Simulation summary

Within DFT-r2SCAN, In migration by the vacancy mechanism in Os [P63/mmc] (on Os's site, paired with a vacancy of Os) (remark: this method missed its lab check on differences between solutes) is found to have an activation energy of diffusion with equilibrium vacancies of 5.82 eV and an activation energy of diffusion at a fixed vacancy concentration of 2.55 eV.